F-terminated α-cristobalite SiO2(101) (4.9 F nm⁻²), etch step (*O)SiF3 + H2O(g) → *OH + SiF3(OH)(g) (H2O breaking the last Si-O back bond; once the site has reacted with 2 HF), A_cell = 1.63 nm²; r2SCAN+rVV10; zero-point contribution to the activation barrier measured from the adsorbed reactant -0.09 eV; change in zero-point energy from the separated reactants to the transition state 0.00 eV; ZPE correction to the reactant adsorption energy 0.09 eV; ZPE contribution to the overall reaction energy (reactants and products both separated) 0.03 eV
neutral loss of NCO on electron ionization of gaseous NbF4(NCO) (products: NbF4⁺ + NCO + 2 e⁻); ωB97M-V//ωB97X-D3(BJ) (remark: not checked against measurements); thermochemical threshold at 0 K 11.99 eV
ionizing collision of an electron with a free AlH2(OSiH3) molecule producing AlH(OSiH3) + H⁺ + 2e; B2GP-PLYP-D3(BJ)//ωB97X-D3(BJ) (remark: not checked against measurements); thermochemical threshold at 0 K 17.08 eV
amorphous Al2O3 on amorphous InGaZnO4, O atom (bonded to 1 C at 1.39 Å, 1 Al at 1.99 Å and 1 Ga at 2.18 Å; bonded to the added C; 0.2 Å into the amorphous InGaZnO4 from the interface) at C on O's site with added H (charge +3; 0.3 Å into the amorphous InGaZnO4 from the interface) in a stack; PBEsol ΔSCF on HSE06 geometries (remark: atoms' shifts narrowly missed their lab check; one small model of the interface; includes a wider rearrangement of the stack; atoms move off their sites; a lower structure may be missing); ΔEB(O 1s) referenced to the average line position inside the a-InGaZnO4 layer without the defect 1.37 eV; ΔE_init(O 1s) relative to the mean binding energy inside defect-free a-InGaZnO4 0.61 eV; O 1s binding energy shift arising from final-state effects, relative to the average line inside the amorphous InGaZnO4 in the absence of the defect 0.76 eV
gas-phase reaction ZrHCl3 → ZrCl3 + H; ωB97M-V//PBE0-D3(BJ) (remark: not checked against measurements); ΔH_diss(298 K) of the bond 288.3 kJ mol⁻¹; ΔG (298 K, 1 bar) 255 kJ mol⁻¹; ΔG (500 K, 1 bar) 233 kJ mol⁻¹; ΔG (700 K, 1 bar) 210 kJ mol⁻¹
otherwise clean Si(001)-2×1, with its top three layers of Ge, reaction Cl* + H* → HCl(g) (recombinative desorption) at the two atoms of one dimer (Ge-Cl and Ge-H), 2.36 nm² cell; r2SCAN+rVV10 (remark: this method missed its lab check on barriers); forward reaction barrier, Ea,fwd 1.90 eV; reverse barrier from the adsorbed products 0.03 eV
yttrium hexaboride (Pm-3m), r2SCAN-relaxed structure; r2SCAN+SOC; ρλ at constant λ 15.4 ×10⁻¹⁶ Ω m²
the gas-phase dissociative ionization e⁻ + HfCp2Br → HfCpBr + Cp⁺ + 2 e⁻; ωB97M-V//ωB97X-D3(BJ) (remark: not checked against measurements; a ground state's spin is unsure; spin-contaminated); thermochemical threshold at 0 K 12.88 eV